Computed values

PdAuIn2 (P4/mmm), (110) surface, 9.4 Å film by DFT (PBEsol) => surface energy γ 0.69 J m-2
tetragonal Ir1 Ni4(100) surface (I4/m, no. 87), 8.4-Å-thick slab by DFT (r2SCAN) (remark: doubtful) => WF 4.76 eV
tetragonal Fe1 P1 Ta4 (P4/mcc, no. 124), neutral iron-on-tantalum antisite (Fe_Ta), 24-atom supercell, referenced to the pure elements by vdW-DF2 (remark: doubtful: it includes the strain energy of another functional's geometry) => formation energy 0.25 eV
trigonal Hf2 S6 Sn1 (P-31m, no. 162), sheet, number of layers: 2 by HSE06+D3 => mean nearest-neighbour (NN) spacing 2.545 angstrom, vertical height h between the lowest and highest atoms 9.036 angstrom, mean interlayer distance 6.143 angstrom
monoclinic S4 Sn1 W1 (Cm, no. 8), iron at the tungsten position (Fe_W), 1 out of 6 by PBEsol+DMFT => largest local d moment surviving at long times in the paramagnet 0.554 Bohr magnetons, instantaneous d-shell moment (maximum over sites) 1.845 Bohr magnetons
orthorhombic Al2 Ni1 Sr1 (Cmcm, no. 63), thallium at the aluminum position (Tl_Al), 1 out of 16 by hybrid DFT (HSE06) => near-Fermi-level density of states (DOS, window half-width ≈ 0.4 eV) 0.388 states/eV per atom
Fe9Al2Ga (Immm) by PET-OMat-S (machine-learned potential) => mean atomic volume 11.8 A^3/atom
tetragonal As1 Sc2 Se1 (P4/mmm, no. 123), neutral arsenic-on-selenium antisite (As_Se), 32-atom supercell, referenced to the pure elements by r2SCAN+SOC => formation energy 0.37 eV
LiZnCl3 (C2/m), neutral Xe interstitial, 30-atom cell by mBEEF => calculated largest gap near EF 4.835 eV, calculated ε(lowest unoccupied) − ε(highest occupied) 4.835 eV
HfInSe2 (R3m) by DFT (LDA) => mean atomic volume 23.7 A^3/atom
AgCuIn4 (Cccm), neutral In vacancy (site 1 of 2), 36-atom cell by HSE03 (remark: doubtful) => near-Fermi-level density of states (DOS, window half-width ≈ 0.4 eV) 0.324 states/eV per atom
tetragonal Co1 Fe7(100) surface (I4/mmm, no. 139), 4.0-Å-thick slab by DFT (r2SCAN) => near-Fermi-level density of states (DOS, window half-width ≈ 0.2 eV) 0.934 states/eV per atom, degree of spin polarisation around EF -64.77 %, maximum atom-resolved spin moment 2.982 Bohr magnetons